When Ba4CaAg (P4/mmm) is calculated with PET-OMAD-S (machine-learned potential), the formation energy is -0.04 eV/atom.
We ran r2SCAN-L on Sc3Ca4Li (Cmmm) (remark: doubtful: it includes the strain energy of another functional's geometry) and found that its formation energy is 0.25 eV/atom.